Calculated properties

1. orthorhombic lanthanum orthotantalate: r2SCAN hole effective mass along a 1.4 m_e, hole effective mass along the c axis 9.4 m_e, mh* along b 20 m_e
2. Zr2AuZn in P4/mmm: r2SCAN L* (CIELAB colour) 76, CIELAB a* 2, CIE b* 2, chroma (C*ab) 3
3. LaMnF5 in C2/c: r2SCAN+U band-gap shift per unit pressure -39.4 meV/GPa, calculated bandgap volume deformation potential αV 3.06 eV, calculated dE_g^dir/d ln V 1.91 eV, relative change in magnetic moment per unit volumetric strain, (dM/M)/(dV/V) 0.03, B 77.7 GPa
4. HfNb2C3 in Immm: r2SCAN bulk elastic modulus 291 GPa
5. Ca3Pt2Ge4 in C2/m: r2SCAN (remark: metallic, and in good metals electrons carry most of the heat) K/G 1.99, longitudinal speed of sound 4.12 km s⁻¹, transverse speed of sound 2.26 km s⁻¹, mean acoustic wave velocity 2.52 km s⁻¹, Debye temperature (ΘD) 272 K, amorphous limit of the lattice thermal conductivity 0.63 W/mK
6. SrLa4 in I4/mmm: r2SCAN (remark: metallic, and in good metals electrons carry most of the heat) K/G 1.56, longitudinal speed of sound 2.73 km s⁻¹, transverse speed of sound 1.60 km s⁻¹, mean acoustic wave velocity 1.78 km s⁻¹, Debye temperature (ΘD) 152 K, amorphous limit of the lattice thermal conductivity 0.27 W/mK
7. CsHgAsSe3 in P2_1/c: r2SCAN+rVV10 mean atoms-in-molecules (AIM) basin volume for Cs 39.2 Å³, mean atoms-in-molecules (AIM) basin volume for Hg 26.1 Å³, mean atoms-in-molecules (AIM) basin volume for As 21.5 Å³, mean atoms-in-molecules (AIM) basin volume for Se 34.9 Å³
8. YScMo2 in P4mm: r2SCAN wavelength of the dip in R(λ) 470 nm, reflectance at the dip minimum 49 %